DFT results

When the removal of one surface atom as AlF3(g) on fluorinated α-Al₂O₃(0001) with 15.3×10¹⁴ bridging F/cm², after adsorbing 5.8×10¹⁴ HF/cm² (simulation cell with a 1.37 nm² cross-section parallel to the surface) is calculated with r2SCAN+rVV10 (remark: not checked against measurements; a rebuilt layer, which a real surface needn't reach; an upper bound), the minimum removal energy over the sites sampled, any ligands coming from the surface is 3.34 eV.

When the removal of one surface atom as PtCl2(g) on Pt(110) surface carrying 13.8 adsorbed chlorine atoms per nm², with no termination before adsorption (simulation cell with a 0.87 nm² cross-section parallel to the surface) is calculated with rev-vdW-DF2//r2SCAN+rVV10 (remark: not checked against measurements; a rebuilt layer, which a real surface needn't reach; an upper bound), the minimum removal energy over the sites sampled, any ligands coming from the surface is 3.38 eV.

When the removal of one surface atom as SiBr2(g) on Si(111), with one H on each top Si atom, after replacing 2.6 H per nm² by Br (1.15 nm² cell) is calculated with r2SCAN+rVV10 (remark: not checked against measurements; an upper bound), the minimum removal energy over the sites sampled, any ligands coming from the surface is 6.71 eV.

When the removal of one surface atom as H2O(g) on hydroxylated low-quartz SiO₂(0001) with 9.7 × 10^14 cm⁻² geminal silanols, after adsorbing 0.7 × 10^14 cm⁻² HCl (simulation cell with a 1.44 nm² cross-section parallel to the surface) is calculated with RPBE//r2SCAN+rVV10 (remark: not checked against measurements; an upper bound), the minimum removal energy over the sites sampled, any ligands coming from the surface is 0.61 eV.

We ran rev-vdW-DF2//r2SCAN+rVV10 on the removal of one surface atom as InCl3(g) on (111)-oriented bixbyite In₂O₃ hydroxylated to 3.4 bridging OH per nm² and then covered with 2.3 adsorbed HCl per nm² (simulation cell with a 1.78 nm² cross-section parallel to the surface) (remark: not checked against measurements; a rebuilt layer, which a real surface needn't reach; an upper bound) and found that its minimum removal energy over the sites sampled, any ligands coming from the surface is 5.33 eV.

When the removal of one surface atom as IrBr2(g) on initially bare Ir(111), after adsorbing 11.8 Br per nm² (0.76 nm² cell) is calculated with rev-vdW-DF2//r2SCAN+rVV10 (remark: not checked against measurements; a rebuilt layer, which a real surface needn't reach; an upper bound), the minimum removal energy over the sites sampled, any ligands coming from the surface is 3.33 eV.

We ran r2SCAN+rVV10 on the removal of one surface atom as RuBr4(g) on Ru(0001) surface carrying 15.9 adsorbed bromine atoms per nm², with no termination before adsorption (simulation cell with a 0.76 nm² cross-section parallel to the surface) (remark: not checked against measurements; a rebuilt layer, which a real surface needn't reach; an upper bound; r2SCAN+rVV10's magnetism here may be an artefact) and found that its minimum removal energy over the sites sampled, any ligands coming from the surface is 2.64 eV.

We ran RPBE//r2SCAN+rVV10 on the removal of one surface atom as AlF3(g) on initially bare Al(100), after adsorbing 12.6 F per nm² (1.27 nm² cell) (remark: not checked against measurements; a rebuilt layer, which a real surface needn't reach; an upper bound) and found that its minimum removal energy over the sites sampled, any ligands coming from the surface is 2.03 eV.

We ran RPBE//r2SCAN+rVV10 on the removal of one surface atom as TiCl3(g) on rearranged form of bare C54-TiSi2(001), after adsorbing 11.5 Cl per nm² (simulation cell with a 1.57 nm² cross-section parallel to the surface) (remark: not checked against measurements; a rebuilt layer, which a real surface needn't reach; an upper bound) and found that its minimum removal energy over the sites sampled, any ligands coming from the surface is 1.05 eV.

We ran rev-vdW-DF2//r2SCAN+rVV10 on the removal of one surface atom as CH(g) on H/diamond(100), coverage 15.8 H nm⁻², adsorbed on the clean 2×1 reconstruction with symmetric dimers (simulation cell with a 1.01 nm² cross-section parallel to the surface) (remark: not checked against measurements; an upper bound; r2SCAN+rVV10's magnetism here may be an artefact) and found that its minimum removal energy over the sites sampled, any ligands coming from the surface is 10.80 eV.

When the removal of one surface atom as NO(g) on initially bare cubic TaN(100), after replacing 1.3 N per nm² by O (0.77 nm² cell) is calculated with r2SCAN+rVV10 (remark: not checked against measurements; a rebuilt layer, which a real surface needn't reach; an upper bound; r2SCAN+rVV10's magnetism here may be an artefact; the starting surface has a lower form), the minimum removal energy over the sites sampled, any ligands coming from the surface is 7.83 eV.

When the removal of one surface atom as GaF3(g) on initially bare amorphous InGaZnO4, after replacing 7.7 O per nm² by 2 F each (1.16 nm² cell) is calculated with HSE06//r2SCAN+rVV10 (remark: not checked against measurements; a rebuilt layer, which a real surface needn't reach; an upper bound; one patch of a glass that a learned potential made), the minimum removal energy over the sites sampled, any ligands coming from the surface is 2.69 eV.